{"compound": "GaP", "space_group": "F-43m", "system": "in shear on (111) along [1-10], other stresses relaxed", "method": "r²SCAN", "modulus of rigidity at low strain [GPa]": 48}
{"compound": "Al3Ir", "space_group": "P63/mmc", "system": "Na3As structure, sheared on the (11-20) plane in the [1-100] direction, all other stresses zero", "method": "r²SCAN", "modulus of rigidity at low strain [GPa]": 38}
{"compound": "rhodium silicide", "space_group": "P213", "system": "B20 structure, (001)[010] slip system sheared, remaining stresses relaxed", "method": "r²SCAN", "modulus of rigidity at low strain [GPa]": 103}
{"compound": "copper", "space_group": "Fm-3m", "system": "fully relaxed (111)[1-10] shear deformation", "method": "r²SCAN", "modulus of rigidity at low strain [GPa]": 38}
{"compound": "WC", "space_group": "P-6m2", "system": "WC-type structure, in shear on (10-10) along [0001], other stresses relaxed", "method": "r²SCAN", "modulus of rigidity at low strain [GPa]": 318}
{"compound": "nickel", "space_group": "Fm-3m", "system": "fully relaxed (001)[110] shear deformation", "method": "PBEsol", "modulus of rigidity at low strain [GPa]": 151}